beta-SiC, H interstitial, net spin 1 μB at charge 0 and 0 μB at charge -1, in a metastable form at charge 0; HSE06 + one-dimensional multiphonon theory (remark: one charge is never the lowest (negative U); such values missed their lab check badly, and real capture can be far faster); electron capture cross section by direct multiphonon emission at room temperature for the defect in charge state 0: 5.4e-16 cm²; electron capture cross section by direct multiphonon emission at 150 K for the defect in charge state 0: 5.6e-16 cm²; electron capture cross section by direct multiphonon emission at 450 K for the defect in charge state 0: 7e-16 cm²; electron trapping coefficient at room temperature via direct multiphonon emission, trap charge state 0 prior to capture: 1.1e-08 cm³/s; E_a of the electron capture cross section around 300 K, defect initially in charge state 0: 0.01 eV
tetragonal rutile SnO₂, Pt-on-Sn substitution, net spin 1 μB at charge +1 and 0 μB at charge 0; HSE06 + one-dimensional multiphonon theory (remark: other routes probably dominate; such values missed their lab check badly, and real capture can be far faster); electron capture cross section by direct multiphonon emission at room temperature for the defect in charge state +1: 5.9e-22 cm²; electron capture cross section by direct multiphonon emission at 150 K for the defect in charge state +1: 3.2e-22 cm²; electron capture cross section by direct multiphonon emission at 450 K for the defect in charge state +1: 1.9e-21 cm²; electron trapping coefficient at room temperature via direct multiphonon emission, trap charge state +1 prior to capture: 1.4e-14 cm³/s; E_a of the electron capture cross section around 300 K, defect initially in charge state +1: 0.06 eV